According to HSE06, Co6PtGe4 (space group P3m1, trigonal) (ε_biax = -1.5% in the (0001) plane) (remark: doubtful: this method may have relaxed the cell to another structure than the given one) has a net magnetic moment μ of 0.8 μ_B/atom. At the MS1 level, IrPO2F6 (space group Cmmm, orthorhombic) shows a net magnetic moment μ of 0.2 μ_B/atom. According to PBEsol, Cd3Y4Fe2 (space group P2/m) (spins alternating (010) planes) has a net magnetic moment μ of 0.0 μ_B/atom. According to r²SCAN, Mn4FePtNi4 (space group P4mm, tetragonal) has a net magnetic moment μ of 2.2 μ_B/atom. At the LDA level, CoPd2Zn (space group P4mm) (+1.5% biaxial strain in the (001) plane) shows a net magnetic moment μ of 0.4 μ_B/atom. At the HSE06 level, Sr3ZrTiRuO9 (space group Amm2, orthorhombic) shows a net magnetic moment μ of 0.1 μ_B/atom. At the r²SCAN level, Fe2PtAl3 (space group P4/mmm, tetragonal) (uniaxial strain ∥ [100]: -2%) shows a net magnetic moment μ of 0.1 μ_B/atom. According to optPBE-vdW, Fe3C2 (space group Cmcm, orthorhombic) has a net magnetic moment μ of 0.8 μ_B/atom. According to PBEsol, MnCo7 (space group Fm-3m) has a net magnetic moment μ of 1.5 μ_B/atom. According to vdW-DF2, VSb3Te8 (space group R-3m, rhombohedral) has a net magnetic moment μ of 0.1 μ_B/atom. At the GAM level, MnFe5PtPd (space group Amm2, orthorhombic) (remark: doubtful: it relaxed to a cell whose proportions differ from the given one's by over 8%) shows a net magnetic moment μ of 2.4 μ_B/atom. According to WC, spinel nickel germanate (under an applied pressure of 2.5 GPa) has a net magnetic moment μ of 0.6 μ_B/atom. At the TPSS level, HfMnCoRh (space group F-43m, cubic) (uniaxial strain ∥ [001]: +1%) shows a net magnetic moment μ of 1.3 μ_B/atom. According to LDA, MgMn4S3Se2 (space group R3m, rhombohedral) (at the lattice parameters of MgCd4S3Se2) has a net magnetic moment μ of 2.0 μ_B/atom. In experiments on unstrained Fe3Pt (Cu3Au (L1_2) type, ordered, Pm-3m), the saturation moment per atom is 2.2 μB (extrapolated to 0 K, magnetization). At the LDA level, Fe3Pt (space group Cmmm) (on the lattice of Fe3Ni) shows a net magnetic moment μ of 1.6 μ_B/atom. According to LDA, Co2Cu7Sn3 (space group P3m1, trigonal) has a net magnetic moment μ of 0.0 μ_B/atom. At the r²SCAN level, Dy6Al2O (space group Fm-3m, cubic) shows a net magnetic moment μ of 3.2 μ_B/atom. At the v2-sregTM level, MnPt3Co2 (space group Pm, monoclinic) (at the lattice parameters of MnFe3Co2) shows a net magnetic moment μ of 0.7 μ_B/atom. According to MS1, WIr2Co (space group I4/mmm, tetragonal) (AFM ↑↓↑↓) has a net magnetic moment μ of 0.0 μ_B/atom. According to OFR2, Co2PtNi (space group P4/mmm) (-2.4% biaxial strain in the (001) plane, other dimensions held) has a net magnetic moment μ of 1.1 μ_B/atom. At the HSE06 level, MnPtZn2 (space group P4/mmm, tetragonal) (under an applied pressure of 2.5 GPa) shows a net magnetic moment μ of 1.1 μ_B/atom. According to HSE06, Eu2MgZnAl6 (space group C222, orthorhombic) (ε_biax = -1.5% in the (100) plane) has a net magnetic moment μ of 1.4 μ_B/atom. At the PBEsol level, Ta4Co3Ir3Al6 (space group C2, monoclinic) shows a net magnetic moment μ of 0.1 μ_B/atom. At the SCAN level, Rb2ReCl6 (space group Fm-3m, cubic) shows a net magnetic moment μ of 0.3 μ_B/atom.